r2SCAN+rVV10 run on tetragonal SrTiO3(001) (TiO2 termination), clean at the outset, after O→F exchange of 9.9 O per nm² with 2 F per O removed, surface area of 1.21 nm² per cell (remark: a rebuilt layer, which a real surface needn't reach; the slab may be too thin) finished: mean Bader charge before the modification (surface Ti bonded to 1 F of the added atoms) = 2.31 e, mean Bader charge after the modification (surface Ti bonded to 1 F of the added atoms) = 2.32 e, mean length of the intact back bonds to O before the modification (surface Ti bonded to 1 F of the added atoms) = 1.932 Å, mean length of the intact back bonds to O after the modification (surface Ti bonded to 1 F of the added atoms) = 1.926 Å
r2SCAN+rVV10 run on α-quartz SiO2(10-10) with 7.6 vicinal silanols per nm², after adsorbing 0.8 HF per nm², surface area of 1.31 nm² per cell finished: mean Bader charge before the modification (surface Si bonded to 1 F of the added atoms) = 3.36 e, mean Bader charge after the modification (surface Si bonded to 1 F of the added atoms) = 3.37 e, mean length of the intact back bonds to O before the modification (surface Si bonded to 1 F of the added atoms) = 1.612 Å, mean length of the intact back bonds to O after the modification (surface Si bonded to 1 F of the added atoms) = 1.602 Å